Computed values

[DFT-r2SCAN] FePt2 in P-62m: unscreened plasma frequency = 5.52 eV, Fermi-surface rms average of vF = 5.53 ×10⁵ m/s, electrical resistivity times electron MFP = 10.2 ×10⁻¹⁶ Ω m², lowest Drude plasma frequency = 4.18 eV, plasma frequency along the direction where it is highest = 7.50 eV, resistivity–mean free path product along the best axis = 5.14 ×10⁻¹⁶ Ω m²
[DFT-r2SCAN] Hf2ZrN in Cmmm, orthorhombic: unscreened plasma frequency = 3.73 eV, Fermi-surface rms average of vF = 4.91 ×10⁵ m/s, electrical resistivity times electron MFP = 18.3 ×10⁻¹⁶ Ω m², lowest Drude plasma frequency = 2.99 eV, plasma frequency along the direction where it is highest = 4.28 eV, resistivity–mean free path product along the best axis = 14.5 ×10⁻¹⁶ Ω m²